DFT results

## reaction tmeda* → CH3N(CH2)CH2CH2N(CH3)CH3* + H* on Si-terminated CoSi2(111), tmeda: tetramethylethylenediamine
rev-vdW-DF2 results
remark: this method missed its lab check
activation barrier from the adsorbed reactant: 1.17 eV
energy of the transition state relative to the gas-phase reactant: -0.48 eV

## In-Ga-Zn oxide (amorphous, 1:1:2 metal atomic ratio), Zn atom (neighbours O at 1.87, 1.91 and 1.99 Å; H at 1.74 Å; nearest metal Ga at 2.98 Å; 1.74 Å from the defect) at an O vacancy holding two H (charge +2; as one H on metal and a hydroxyl; the missing O was bonded to 2 In and 2 Zn; nearest metals Zn at 1.8 Å, In at 2.1 Å, In at 2.4 Å, Zn at 3.0 Å and Ga at 3.4 Å)
HSE06 on r²SCAN geometries results
remark: such values missed their lab check; a learned potential made the glass; the sign means little, as η is near 1
quadrupole coupling C_Q of ⁶⁷Zn: 19.8 MHz
field-gradient asymmetry η: 0.95

## anatase TiO2 with 2 Al for Ti and 1 Mo for Ti in 16 formula units, lowest arrangement found, stress-free, space group P-4m2, the ideal anatase cell's axes a ≤ b
LDA results
remark: the same calculation in r2SCAN+rVV10 missed its lab check
soft-mode frequency along a: 210 cm-1
soft-mode frequency along b: 210 cm-1
soft-mode frequency along c: 259 cm-1
soft-mode share of the ionic permittivity along a: 0.12
soft-mode share of the ionic permittivity along b: 0.12
soft-mode share of the ionic permittivity along c: 0.10

## beta-trisilicon tetranitride in P6_3/m, No. 176, Mg(Si), lowest-energy configuration for each charge state
HSE06 results
remark: the supercell may bias an open shell's anisotropy; not checked against measurements
lowest principal value of the elastic dipole (positive if it expands the crystal) (charge -1, Fermi level at the valence band top): 12.4 eV
middle principal value of the elastic dipole (positive if it expands the crystal) (charge -1, Fermi level at the valence band top): 15.6 eV
highest principal value of the elastic dipole (positive if it expands the crystal) (charge -1, Fermi level at the valence band top): 19.9 eV

## In-Ga-Zn oxide (amorphous, 5:1:3 metal atomic ratio), Zn atom (bonded to 4 O; 2.89 Å from the defect) at interstitial H (charge -1; as a hydroxyl; nearest metals Zn at 2.4 Å, In at 2.6 Å, Zn at 2.6 Å, In at 2.7 Å and Zn at 2.9 Å)
HSE06 on r²SCAN geometries results
remark: such values missed their lab check; a learned potential made the glass; it may ionize in a larger cell; metals trap two of the electrons, and in HSE06 such forms are almost never as stable as charge +1; includes a lasting rearrangement of the glass
quadrupole coupling C_Q of ⁶⁷Zn: -17.5 MHz

## cubic indium monoarsenide (InAs) in F-43m, No. 216, APB on (110), after in-plane rigid-body translation from the ideal structure, hole concentration 10×10²⁰ cm⁻³
PBEsol on r²SCAN geometries results
remark: not checked against measurements
fault energy: 284 mJ/m²

## monoclinic gallium sesquioxide, V(Ga), Ga site with O coordination number 4 and average bond distance 1.84 Å, supercell moment 2 μB for charge +1, 1 μB for charge 0
r²SCAN + one-dimensional multiphonon theory with HSE06 coupling results
remark: the same atoms are lower as another defect; one charge is never the lowest (negative U); the spin is unsure; from an extrapolated curve; other routes probably dominate; such values missed their lab check badly, and real capture can be far faster
direct multiphonon capture cross-section at 300 K (electron capture at charge +1): 3.6e-20 cm²

## the aqueous equilibrium [Ti(H3SiO4)(OH)(H2O)4]²⁺ ⇌ [Ti(H3SiO4)(OH)2(H2O)3]⁺ + H⁺, ligand, in any protonation state: silicate
ωB97M-V/SMD//B3LYP-D4 with 12 explicit outer waters results
remark: this method missed its lab check; the method's mean absolute error on like measurements is 1.6 log units
pKa at 25 °C: 1.9
standard Gibbs energy of reaction at 25 °C: 10.7 kJ/mol

## B3-type ZnO with Mg at 50% cation-site occupancy, zero external stress, random alloy modelled by one Zn24Mg24O48 SQS
HSE06 on r²SCAN+rVV10 geometries results
remark: not checked against measurements
energy relative to the wurtzite phase: 33.8 meV per formula unit

## O vacancy near an interface of the HfO2/SiO2/Si(001) stack, 4.5 Å into the amorphous HfO2 from interface 2, the first interface of SiO2 with HfO2, total charge 0, reaction: the O vacancy + H2 → 2 H on its cations
RPBE results
remark: one path at one site in one model; not checked against measurements
forward barrier: 0.31 eV
reverse barrier: 1.69 eV
reaction energy (final less initial state): -1.38 eV

## Ge–H bond cleavage in GeF3-H by HF in aqueous solution, 1 M etchant, 3 more waters treated explicitly, associative channel
LC-ωPBE-D3(BJ)/SMD//B3LYP-D4 results
remark: this method missed its lab check
Gibbs energy of the reactant complex relative to the separated reactants (25 °C): 33.3 kJ/mol
Gibbs energy of the first intermediate relative to the separated reactants (adduct, 25 °C): 15.5 kJ/mol
Gibbs energy of the second transition state relative to the separated reactants (Ge-F forms and H transfer, 25 °C): 56.5 kJ/mol
Gibbs energy of the second intermediate relative to the separated reactants (adduct, 25 °C): 16.7 kJ/mol
Gibbs energy of the third transition state relative to the separated reactants (Ge-H breaks and H transfer, 25 °C): 88.4 kJ/mol
Gibbs energy of the product complex relative to the separated reactants (25 °C): -20.4 kJ/mol

## hafnium(IV) oxide (HfO2), O recoil, monoclinic baddeleyite structure, axes a < b < c, β = 99°, bonded to 4 Hf, 192-atom cell at 0 K, kicked about 3° off the line of one of its bonds, towards that neighbour, 3° from pointing at a bonded neighbour, 53° from the c axis, on a line that passes 0.1 Å from the Hf atom 2.1 Å ahead, one trajectory after a recoil of 35.7 eV
RPBE on r²SCAN geometries results
remark: not checked against measurements; the pseudopotentials are a few % off in the closest collision
potential energy over the perfect crystal's (at the trajectory's highest frame): 32.86 eV

## hexagonal AlCTi2 in P6_3/mmc, No. 194, shear displacement of 1/3[11-20] across the (0001) slip plane, glide plane in the 2.28 Å interlayer gap
LDA on r²SCAN geometries results
remark: not checked against measurements
unstable stacking fault energy (also relaxed sideways): 708 mJ/m²

## gaseous CH2FCF2, name: 1,1,2-trifluoroethyl radical
CCSD(T)//ωB97X-D3(BJ) results
remark: not checked against measurements
vertical ionization energy: 9.81 eV
vertical electron affinity: 0.30 eV
adiabatic electron affinity (the anion is in loosely held pieces): 2.26 eV
anion vertical detachment energy (the anion is in loosely held pieces): 4.44 eV

## a single Cu adatom on one layer of pseudomorphic Cu on W(110)
RPBE results
remark: the same calculation in r2SCAN+rVV10 missed its lab check on metal adatoms; the added element's arrangement is assumed
adsorption energy from the free atom (negative if bound): -2.578 eV

## a-SiO2 (4.1 OH/nm²), reaction O-[C6H15Si]* + MoO2Cl2 → O-MoOCl2(O[C6H15Si])* at a full inhibitor layer of butyl(dimethylamino)dimethylsilane (bound by SiMe2(nBu)(NMe2) + H* → SiC6H15* + C2H7N; 2.1 per nm²), supercell area 1.45 nm², p_gas = 10 Pa
transition-state theory on HSE06-D3(BJ)//r²SCAN+rVV10 results
remark: not checked against measurements; one patch of a glass that a learned potential made; the slab has a lower form; with estimated vibrations
log10 of the rate constant of the reaction from the adsorbed state in s⁻¹ (400 °C): -2.6

## a free-standing (112) film of 8 cation layers cut from tetragonal (P42/nmc) Hf0.5Zr0.5O2, indexed on a 3.6 × 3.6 × 5.2 Å cell, Hf and Zr in alternate planes, with 1 H2O taken up on each face per 37 Å² cell
PBEsol on r²SCAN+rVV10 geometries results
remark: not checked against measurements; it may have no barrier to the lower form; sensitive to the arrangement of H; only metastable
magnitude of the difference between its faces' vacuum levels: 0.22 eV

## low-density a-InGaZnO4 model with ρ = 5.24 g·cm⁻³, Zn atom (bonded to 5 O; 3.82 Å from the defect) at an O vacancy holding one H (charge -1; as H on metal; the missing O was bonded to 2 In and 1 Ga; nearest metals In at 1.6 Å, In at 2.0 Å, In at 2.9 Å, In at 3.5 Å and Ga at 3.5 Å)
LAK on r²SCAN geometries results
remark: such values missed their lab check; a learned potential made the glass; metals trap two of the electrons, and in HSE06 such forms are almost never as stable as charge +1
quadrupole coupling C_Q of ⁶⁷Zn: 8.9 MHz

## adsorbed cyclo-C(CHCH3)CHCHCHCH on the (111) surface of nickel
detailed balance with unit sticking on rev-vdW-DF2 results
remark: this method missed its lab check on binding energies
log10 of the desorption rate constant in s⁻¹ (200 °C): -11.2
log10 of the desorption rate constant in s⁻¹ (300 °C): -6.0
log10 of the desorption rate constant in s⁻¹ (400 °C): -2.3

## surface reaction SiClI2(a) → SiI2(a) + Cl(a) on the Si termination of TiSi(210) (unit cell axes b < c < a)
RPBE//rev-vdW-DF2 results
remark: only an estimate, as no saddle converged
activation barrier from the adsorbed reactant: 0.22 eV

## the gas-phase dissociative ionization e⁻ + AsH2Br → AsHBr⁺ + H + 2 e⁻
PBE0-D3(BJ)//ωB97X-D3(BJ) results
remark: not checked against measurements
thermochemical threshold energy at 0 K: 11.64 eV

## Ta(C2H4)I4 adsorbed on the Al-terminated Al3Ta(110) surface
rev-vdW-DF2 results
remark: this method missed its lab check
formation energy (against Ta(s), CH4(g), HI(g) and H2(g)): -3.20 eV

## hydrogen-terminated silicon (100)-(2×1) with singly capped dimer atoms, modified by adding 1.7 × 10¹⁴ cm⁻² of HCl, recoil ejection of Cl from the surface, Cl knocked outward at 0° to the surface normal, no atom higher, 1 Cl-Si bond to the substrate, 1.18 nm² supercell at 0 K
r²SCAN+rVV10 on r²SCAN geometries results
remark: the same calculation in r2SCAN missed its lab check on differences between elements' cohesive energies
frozen-atom removal energy (to take neutral Cl far away with every atom frozen): 4.21 eV

## the reaction CCHCHCHCC* → CCCHCHCC* + H* on Mo(321)
harmonic transition-state theory on RPBE//rev-vdW-DF2 results
log10 of the forward rate constant in s⁻¹ (200 °C): 3.7
log10 of the forward rate constant in s⁻¹ (300 °C): 5.4
log10 of the forward rate constant in s⁻¹ (400 °C): 6.6
log10 of the backward rate constant in s⁻¹ (300 °C, per site at unit coverages): 1.0